Computed values

- Au7Cu2 [P-62m]: EAM (force field) volume 15.4 Å^3/atom
- orthorhombic In5P2AsSb2 [F222], iron dopant on an indium site (next to 4 Sb), 1 of 15 replaced: GGA-PBEsol ΔE_sub 1.46 eV
- monoclinic MgZnSSe [Pm]: PET-OMat-S (machine-learned potential) volume 23.4 Å^3/atom
- cubic CaLaZnIn [F-43m], (110) surface plane, 10.7 Å thick layer: DFT-LDA (remark: doubtful) density of states within about 0.2 eV of the Fermi energy 0.706 states/eV per atom
- tetragonal BeCd2HgTe4 [I-42m]: r²SCAN electron band mass 0.11 m_0
- tetragonal Y2RhAl4Ge2 [I4/mmm], (101) surface plane, 8.1 Å thick layer: GGA-PBEsol density of states within about 0.2 eV of the Fermi energy 0.608 states/eV per atom
- hexagonal Zr5Sb3Se [P6_3/mcm], phosphorus dopant on a selenium site, 1 of 4 replaced: GGA-PBEsol density of states within about 0.4 eV of the Fermi energy 0.579 states/eV per atom
- monoclinic FeNi4Al [C2/m], (100) surface plane, 15.2 Å thick layer: HSE (remark: doubtful: it includes the strain energy of another functional's geometry) specific surface energy 1.89 J/m²
- tetragonal La3Cr2N6 [I4/mmm], (101) surface plane, 3.7 Å thick layer: GGA-PBEsol (remark: doubtful) magnetic moment per atom 0.27 μ_B/atom
- tetragonal Sc4NiCu3 [P4/mmm], neutral scandium vacancy (8-fold site), supercell size: 32 atoms: HISS density of states within about 0.4 eV of the Fermi energy 0.550 states/eV per atom
- hexagonal Pt2SnBi [P-6m2]: r2SCAN+D3(BJ) density of states within about 0.4 eV of the Fermi energy 0.396 states/eV per atom
- monoclinic MoPt2Se5Te [Cm]: r2SCAN+rVV10 Se–neighbour distance averaged over the 3 closest atoms 2.544 Å
- rhombohedral TiTe2 [R-3m], two-dimensional structure, 2 layers thick: r²SCAN density of states within about 0.2 eV of the Fermi energy 0.406 states/eV per atom
- monoclinic KN2O2SF5 [P2_1/m], phosphorus dopant on a sulfur site, 1 of 4 replaced: GW (G₀W₀@HSE06) computed energy separation between the highest filled and lowest empty states 4.547 eV
- monoclinic NaLiRu2O6 [C2]: MACE-MPA-0 (machine-learned potential) (remark: doubtful: it relaxed to a cell whose proportions differ from the given one's by over 8%) frequency of the highest optical mode at Γ in the computed cell 541.7 1/cm, mixing energy relative to LiRuO3 and NaRuO3 in the C2/m structure -4.002 meV per atom
- tetragonal ScV4Al8 [I4/mmm], zinc dopant on an aluminum site (10-fold site), 1 of 16 replaced: HSE ΔE_sub 0.76 eV
- tetragonal ordered Ge0.2Si0.8 [I4_1/amd]: r²SCAN volume 20.6 Å^3/atom
- orthorhombic Nb2RuPd5 [Pbam], neutral palladium vacancy (site 2 of 3), supercell size: 32 atoms: GGA-PBEsol density of states within about 0.4 eV of the Fermi energy 0.629 states/eV per atom
- trigonal UCu2P2 [P-3m1], (11-20) surface plane, 5.8 Å thick layer: DFT-LDA magnetic moment per atom 0.40 μ_B/atom
- Hf2Zr3Se7Te3 [P1], P substituting for Se (site 4 of 7), 1 in 14: r2SCAN+D3(BJ) cell parameter a 3.809 Å, unit-cell edge length b 9.260 Å, c lattice constant 11.91 Å, ⟨d⟩ from the doped site to its 3 NNs 2.532 Å, volumetric strain based on volume per atom -1.390 %
- tetragonal W2RuPt [I4/mmm], (100) surface plane, 3.9 Å thick layer: r2SCAN+SOC specific surface energy 3.19 J/m²
- monoclinic ZrS3 [P2_1/m], two-dimensional structure, 2 layers thick: HSE06+D3 computed smallest direct gap 2.011 eV [expt.: bulk ZrS3 (ZrSe3 type, P21/m): smallest direct gap 2.57 eV (single crystal, E perpendicular to b, optical absorption)]
- CrV2MoN4 [P3m1]: GGA-PBEsol density of states within about 0.2 eV of the Fermi energy 0.440 states/eV per atom, arithmetic mean of the Voigt and Reuss shear moduli 264.2 GPa, isotropic Young's modulus in the Voigt–Reuss–Hill (VRH) scheme 639.7 GPa, stiffness matrix element C11 657.3 GPa, stiffness matrix element C12 169.5 GPa, stiffness matrix element C13 208.7 GPa
- triclinic In6GaPAs6 [P1], neutral gallium-on-arsenic antisite defect (site 3 of 6), 42-atom host supercell, chemical potentials taken from the elemental phases: PET-OMat-S (machine-learned potential) ΔEf 1.67 eV
- monoclinic MgCdZnSeS2 [C2]: DFT-LDA volume 22.8 Å^3/atom
- Sc6Te3S2 [C2]: r²SCAN ρ 4.611 g cm⁻³, average nearest-neighbour interatomic distance 2.639 Å, cell parameter a 6.778 Å, unit-cell edge length b 11.64 Å, c lattice constant 6.953 Å, β angle of the conventional unit cell 109.8 degrees
- trigonal SrSiVBiO8 [P3]: G0W0+BSE exciton binding energy (lowest direct state) 1.099 eV, optical gap (lowest bright exciton) 2.658 eV, refractive index n at 589 nm with electron-hole interaction 2.151
- rhombohedral SrIrRh2Ga4 [R-3m]: HSE density of states within about 0.4 eV of the Fermi energy 0.308 states/eV per atom
- monoclinic Ba2Nb2O7 [C2/m]: HSE minimum atomic pair distance r_min 1.818 Å
- orthorhombic CdHg4S2Se3 [Imm2], (100) surface plane, 8.5 Å thick layer: r²SCAN specific surface energy 0.23 J/m²
- Co3AsO8 [R-3m], Te substituting for As, 1 in 4: r²SCAN cell parameter a 5.600 Å, c lattice constant 13.86 Å, ⟨d⟩ from the doped site to its 6 NNs 1.954 Å, volumetric strain based on volume per atom 1.763 %
- HoCuS2 [Pnma], (100) surface, 6.7 Å film: GGA-PBEsol (remark: not the ground state) ionisation energy 5.31 eV